Simulation summary

hydroxylated rutile SnO2(110) carrying 4.7 terminal OH per nm² and 4.7 bridging OH per nm², HfCl4 adsorbed on a full inhibitor layer of (dimethylamino)trimethylsilane (bound by SiMe3(NMe2) + H* → SiC3H9* + C2H7N; 2.3 per nm²), less one molecule per cell,, A = 1.29 nm² per cell / transition-state theory on HSE06-D3(BJ)//r2SCAN+rVV10 (remark: not checked against measurements; sensitive to the slab's thickness; with estimated vibrations) / Arrhenius activation energy of molecular desorption (250 °C) 2.10 eV / log10 of the rate constant of molecular desorption in s⁻¹ (150 °C) -7.1 / log10 of the rate constant of molecular desorption in s⁻¹ (250 °C) -2.3 / log10 of the rate constant of molecular desorption in s⁻¹ (350 °C) 1.0
bare amorphous HfO2, reaction [C2H6N]* + Ru(tmm)(CO)3 → [C2H6N]Ru(tmm)(CO)2* + CO (Ru(tmm)(CO)3 = tricarbonyl(trimethylenemethane)ruthenium) at a full inhibitor layer of (dimethylamino)trimethylsilane (bound by SiMe3(NMe2) → SiC3H9* + C2H6N*; 0.8 per nm²), 1.19 nm² cell / HSE06-D3(BJ)//r2SCAN+rVV10 (remark: not checked against measurements; one patch of a glass that a learned potential made) / reaction energy (from the separated reactants to the adsorbed products) 0.34 eV / reaction energy (from the separated reactants to the separated products) 0.77 eV
bare TiN(100) surface, MoO2Cl2 adsorbed on a full inhibitor layer of 2,2,6,6-tetramethyl-3,5-heptanedione (enol) (bound by Hthd → C11H19O2* + ½ H2; 1.7 per nm²), less one molecule per cell,, 10 Pa gas pressure, 1.78 nm² cell / transition-state theory on optB88-vdW//r2SCAN+rVV10 (remark: not checked against measurements; its electronic state is in doubt; with estimated vibrations) / log10 of the equilibrium fractional coverage by the intact molecule, ignoring reactions (400 °C) 0.0
Ru(chd)(CO)2*-decorated amorphous Ta2O5 (4.7 OH per nm²), made by Ru(chd)(CO)3 → Ru(chd)(CO)2* + CO, reaction Ru(chd)(CO)2* + H2 → Ru(chd)(CO)(H2)* + CO, A = 1.27 nm² per cell / rev-vdW-DF2//r2SCAN+rVV10 (remark: not checked against measurements; one patch of a glass that a learned potential made; the precursor's own reaction is doubtful; the slab has a lower form) / reaction energy (from the separated reactants to the adsorbed products) 1.18 eV / reaction energy (from the separated reactants to the separated products) 1.50 eV / desorption energy of the gaseous product 0.32 eV